Computed values

We ran HSE06-D3(BJ) on r2SCAN+rVV10 geometries on a bilayer of PtSSe (S-Pt-Se from the bottom) on H-MoTe2 in AbA CaB stacking (stacking sequence read from the bottom up, capital letters denote anions, lattice-matched by strain) (remark: not checked against measurements) and found that its potential step (top vacuum minus bottom vacuum) is 584.3 mV.
When an In atom (bonded to 5 O; to 6 O without the defect; 3.11 Å from the defect) at interstitial H (charge +1; as a hydroxyl; nearest metals In at 2.6 Å, In at 2.7 Å, Zn at 2.8 Å, Zn at 3.0 Å and In at 3.1 Å) in low-density amorphous InGaZnO4 (5.53 g/cm³) is calculated with HSE06 on r2SCAN geometries (remark: such values missed their lab check, which had only other elements; a learned potential made the glass), the ¹¹⁵In quadrupole coupling C_Q (eQV_zz/h) is 259 MHz.
We ran DFT-HSE06 on the O vacancy neighboring Cl incorporated on the O sublattice (V_O–Cl_O) in monoclinic ZrO2 (charge -2, spin 1/2, on the O site with 4 Zr at a mean 2.21 Å and the O site with 3 Zr at a mean 2.09 Å, about C1 symmetry, nucleus: Zr with 6 O at 2.10 to 2.30 Å, with the most spin) (remark: not checked against measurements) and found that its ⁹¹Zr quadrupole coupling constant C_Q is -30.8 MHz and its nuclear quadrupole coupling asymmetry η is 0.47.
We ran r2SCAN+rVV10 on antipolar orthorhombic (Pbca) Hf0.5Zr0.5O2 with La on 6.25% of the cation sites and compensating vacancies on 1.56% of the O sites (clamped to the polar phase's (001) plane at -1% biaxial strain, in its own lowest orientation, one quasi-random Hf15Zr15La2O63 cell) (remark: not checked against measurements) and found that its smallest pseudocubic lattice constant is 5.015 Å, its intermediate pseudocubic lattice parameter is 5.134 Å and its maximum pseudocubic lattice parameter is 5.228 Å.
When a surface Hf atom (bonded to 6 O, and to F of the adsorbate; 1.6 Å below the adsorbate-free surface's top heavy atom; one of 2 alike) beside intact adsorbed SiF4 on hydroxylated (-111) surface of monoclinic HfO2 with 2.3 terminal and 2.3 bridging OH groups per nm² (surface concentration Γ = 0.76 nm⁻²) is calculated with r2SCAN ΔSCF on r2SCAN+rVV10 geometries (remark: its lab check passed, but had no case like this; its calibration, in a metal, may not carry over; less sure for a transition metal in a compound), the binding energy E_b of the hafnium 4f7/2 level with respect to the vacuum level of the surface without adsorbates (calibrated to one measured line) is 21.65 eV.
When gaseous SiMe(nPr) (name: methyl(propyl)silicon) is calculated with ωB97M-V//ωB97X-D3(BJ) (remark: not checked against measurements), the adiabatic ionization energy is 7.48 eV.
When a 4-atom Zn cluster on bare TiN(111), ending in Ti (lowest flat-lying form) is calculated with DFT-PBEsol (remark: the slab's magnetism may be an artefact), the shortest intracluster Zn–Zn distance is 2.69 Å, the shortest interatomic distance to Ti in the surface is 2.53 Å, the Bader charge transfer from the cluster to the support (positive when the cluster loses electrons) is -1.88 e, the net Hirshfeld spin moment of the cluster is 0.0 μ_B and the E_adh (vs. isolated cluster at its as-adsorbed geometry, positive if bound) is 7.41 eV.
When the reaction SiCl4 → SiCl3* + Cl* (opening one of the surface's Si-Si bonds) on Si(100)-2×1:Cl, with a single Cl on every dimer atom (10 Pa gas pressure, 1.18 nm² cell) is calculated with transition-state theory on rev-vdW-DF2//r2SCAN+rVV10 (remark: this method missed its lab check on sticking probabilities; the product can fall back, so it assumes a further step that takes 1 s), the log10 of the net rate per site in s⁻¹ at 150 °C, ignoring competing reactions is -39.5, the log10 of the net rate per site in s⁻¹ at 250 °C, ignoring competing reactions is -31.9, the log10 of the net rate per site in s⁻¹ at 350 °C, ignoring competing reactions is -27.7 and the log10 of the net rate per site in s⁻¹ at 450 °C, ignoring competing reactions is -25.6.